First-principles data

| crystal | space group | case | theory | remark | result |
|---|---|---|---|---|---|
| (100)-oriented CoPdNi surface | C2/m | 5.3 Å film | r2SCAN meta-GGA | - | N(E) within ~0.2 eV of E_F 0.889 states/eV per atom; spin polarization near E_F -70.38 %; largest on-site spin moment 2.156 Bohr magnetons |
| RbMnVBr6 | P312 | neutral Br monovacancy, 27-atom cell, from the pure elements | DFT-LDA | doubtful: it includes the strain energy of another functional's geometry | E_form 2.49 eV |
| Sb2Ga2STe4Se | Cm | - | r²SCAN+D3(BJ) | - | enthalpy of formation -0.24 eV/atom |
| ordered CdS0.2Se0.8 | I4/m | - | MACE-MPA-0 (machine-learned potential) | - | enthalpy of formation -0.49 eV/atom |
| (100)-oriented Tl3SeF surface | P21/m | 15.2 Å film | DFT-LDA | - | electron affinity 3.41 eV |
| AcFBrI | - | neutral I-on-Br antisite in a sheet, 36-atom cell, from the pure elements | HSE06 hybrid DFT | - | E_form 0.58 eV |
| CaGe2O5 | Pbam | vanadium substituting for Ge (6-fold site), 1 in 8 | MGGAC | - | calculated highest occupied to lowest unoccupied eigenvalue gap 1.560 eV |
| CsAgBr2 | - | (100) film, about 10 Å thick, with Au for the outermost Ag | DFT-LDA | - | electron affinity 3.64 eV |